| formula | space group | case | theory | remark | result |
|---|---|---|---|---|---|
| 2H delafossite YCuO2 | - | -2.4% (10-10) biaxial strain | DFT (LDA) | doubtful | hole effective mass m_h* harmonically averaged over directions 1.483 m_0 |
| NaSr2Pb2B3N6 | Fmmm | - | DFT-HSE06 | - | calculated direct gap E_g,dir 1.727 eV; hole effective mass m_h* harmonically averaged over directions 0.511 m_0 |
| PbSn2MgTe4 | Pmm2 | - | DFT-r2SCAN | - | ρ 6.408 g/cm3; mean nearest-neighbour distance 3.097 angstrom; lattice parameter a 4.463 angstrom; unit-cell edge length b 6.347 angstrom; lattice parameter c 8.960 angstrom; average distance from the Mg site to its 2 nearest neighbors 2.996 angstrom |
| Na2InH5 | P4/mmm | - | DFT-HSE06 | - | V/N 14.9 Å^3/atom |